β-nickel monoaluminide by RPA on RPBE's orbitals, for r²SCAN's lowest face → RPA surface energy 1.82 J m-2
V$_{2}$Sb [I4/mmm] by DFT (PBEsol) → average volume per atom 16.8 Å³/atom
Bi$_{2}$InTe$_{4}$ [R$\bar{3}$m] by r²SCAN+rVV10 → elongation of the equilibrium crystal habit 1, equilibrium morphology flatness 2.15, Wulff area fraction of the main facet family 45 %, Wulff-shape surface energy Σγ_hkl A$_{hkl}$/ΣA_hkl 0.284 J m-2, 5 nm particle formation energy -0.197 eV atom⁻¹, equilibrium crystal shape (ECS) sphericity Ψ 0.83
La$_{4}$N [Pm$\bar{3}$m] by DFT (r2SCAN) (remark: the magnetic order is undecided) → net spin moment 0.00 μB/atom
Sc$_{4}$ZrN$_{5}$ [Immm], (010) surface plane by DFT (r2SCAN) (remark: on (010), with the saddle 0.07 eV below the gas) → NH$_{3}$ dissociation barrier starting from the gas-phase molecule at the r2SCAN level 0.00 eV
Cu$_{2}$ZnSiTe$_{2}$Se$_{2}$ [C2], (101) surface plane by DFT (r2SCAN) → surface energy γ 0.40 J m-2
KCu$_{4}$S$_{3}$ [P4/mmm], (102) surface plane by DFT (r2SCAN) → work function φ 4.65 eV
InAlO$_{3}$ [R$\bar{3}$] by hybrid DFT (HSE06) → calculated band gap E$_{g}$ 4.33 eV